Calculated properties

Compound & Symmetry & Case & Method & Result \\
\hline
RuMg$_{4}$ & I4/m & 99Ru Mössbauer resonance & r2SCAN & Ru Mössbauer isomer shift with respect to ruthenium metal -0.51 mm/s; ruthenium nuclear quadrupole coupling e²Qq -0.37 mm/s; electric field gradient V$_{zz}$ at Ru -4.76 ×10²¹ V/m²; quadrupole asymmetry parameter for ruthenium 0.00 \\
RuCs$_{2}$Br$_{5}$Cl & I4mm & 99Ru Mössbauer resonance & r2SCAN+rVV10 & Ru Mössbauer isomer shift with respect to ruthenium metal -0.46 mm/s; ruthenium nuclear quadrupole coupling e²Qq 1.52 mm/s; electric field gradient V$_{zz}$ at Ru 19.6 ×10²¹ V/m²; quadrupole asymmetry parameter for ruthenium 0.00 \\
CuRu$_{2}$Hf$_{3}$ & P4/mmm & 99Ru Mössbauer resonance & r2SCAN & Ru Mössbauer isomer shift with respect to ruthenium metal -0.03 mm/s; ruthenium nuclear quadrupole coupling e²Qq 0.03 mm/s \\
Ru$_{4}$CaB$_{4}$ & P4$_{2}$/nmc & 99Ru Mössbauer resonance & r2SCAN & Ru Mössbauer isomer shift with respect to ruthenium metal -0.20 mm/s; ruthenium nuclear quadrupole coupling e²Qq -0.76 mm/s; electric field gradient V$_{zz}$ at Ru -9.75 ×10²¹ V/m²; quadrupole asymmetry parameter for ruthenium 0.01 \\